Computed values

Task: estimate the r2SCAN meta-GGA result for Li₂CrHfS₄ (lithium chromium hafnium sulfide) (P2/m, monoclinic).
Answer: calculated band-gap energy (incl. SOC) 0.00 eV

Task: estimate the r2SCAN meta-GGA result for ordered Au₇Sb₀.₅As₀.₅ (Amm2, orthorhombic).
Answer: minimum gold–arsenic bond distance d_min 2.82 Å, minimum Au–Au interatomic distance 2.88 Å and minimum gold–antimony bond distance d_min 2.90 Å

Task: estimate the HSE06 hybrid DFT result for RbSrCrO₄ (rubidium strontium chromium oxide) (P2₁/m, monoclinic).
Answer: calculated band gap 2.3 eV

Q: What does r²SCAN+rVV10 give for Rb4TeS (P4/mmm)?
A: The energy above hull (E_hull) is 22 meV atom⁻¹, the E_coh per atom is 2.67 eV per atom, the density is 3.15 g/cc and the DFT+SOC formation energy is -1.188 eV per atom.

Task: estimate the r2SCAN meta-GGA result for the Ti-Ni compound TiNi₇ (P6̄m2, hexagonal).
Answer: imaginary part of the interband dielectric function at 0.5 eV 99, imaginary part of the interband dielectric function at 0.75 eV 69, imaginary part of the interband dielectric function at 1 eV 52, imaginary part of the interband dielectric function at 1.25 eV 39, imaginary part of the interband dielectric function at 1.5 eV 32 and imaginary part of the interband dielectric function at 2 eV 26

Q: What does r²SCAN+rVV10 give for CsDyS₂ (cesium dysprosium sulfide) (R3̄m, rhombohedral)?
A: The CBM effective mass is 0.47 m₀.

Q: What does r²SCAN+rVV10 give for Cs₂PdTeS (Imm2, orthorhombic)?
A: The electron effective mass along [100] is 0.71 m₀, the m_e* along c is 1.0 m₀ and the electron effective mass along the b axis is 4.5 m₀.

Q: What does r²SCAN+rVV10 give for CaPaBr6 (C2/m)?
A: The ⟨q_Bader⟩(Ca) is 1.57 e, the ⟨q_Bader⟩(Pa) is 2.33 e and the ⟨q_Bader⟩(Br) is -0.65 e.

Q: What does r2SCAN meta-GGA give for ScAuSi (scandium gold silicide) (P6₃mc, hexagonal) (remark: metallic, and in good metals electrons carry most of the heat)?
A: The K/μ is 1.93, the longitudinal elastic wave velocity (v_l) is 4.98 km/s, the S-wave velocity V_S is 2.76 km/s, the Debye sound velocity v_D is 3.07 km/s, the characteristic Debye temperature Θ is 350 K and the theoretical minimum κ_L is 0.86 W m⁻¹ K⁻¹.

Q: What does r²SCAN+U+rVV10 give for Fr₂NiI₅ (francium nickel iodide) (I4mm, tetragonal)?
A: The effective valence band density of states (300 K) is 6.5e+19 cm^-3, the spacing between the uppermost valence band and the next one of like spin is 0.01 eV and the separation of the valence-band edges of the two spin channels is 0.03 eV.

Q: What does r²SCAN+rVV10 give for C₁₆H₄F₁₀N₄ (P1̄, triclinic)?
A: The minimum carbon–hydrogen bond distance d_min is 1.08 Å, the minimum carbon–fluorine bond distance d_min is 1.33 Å, the minimum carbon–nitrogen bond distance d_min is 1.33 Å and the minimum C–C interatomic distance is 1.36 Å.

Task: estimate the r²SCAN+U result for RaMnF₆ (radium manganese fluoride) (R3̄m, rhombohedral).
Answer: absolute difference between majority- and minority-spin VBM energies 0.10 eV and CBM offset between the two spin channels 0.70 eV